Simulation summary

one-shot HSE06 on r²SCAN+rVV10 orbitals and geometries predicts that a free-standing HfO2 slab (parent phase: monoclinic P21/c, orientation: (-111), cation layers: 6) (bare, doped with 1 La for Hf and 1 interstitial H per 44 Å² cell, dopants in the middle layers) (remark: not checked against measurements) has a solution energy E_sol referenced to h-La2O3, H2O and m-HfO2 of 1.153 eV per La.